Computed values

C2/m Ga4GeO8(20-1) on Pnma BaSi2O5(100)
functional: r²SCAN+rVV10 with HSE06 band edges
valence-band offset (Ga4GeO8 minus BaSi2O5): -0.59 eV
conduction-band offset (Ga4GeO8 minus BaSi2O5): -3.03 eV

Pt3Sn(111) on top of B-terminated VB2(0001)
functional: r²SCAN+rVV10
separation work: 2.72 J/m^2
work of adhesion (capped at twice the metal surface energy): 2.72 J/m^2
separation between the metal and substrate slabs: 2.05 angstrom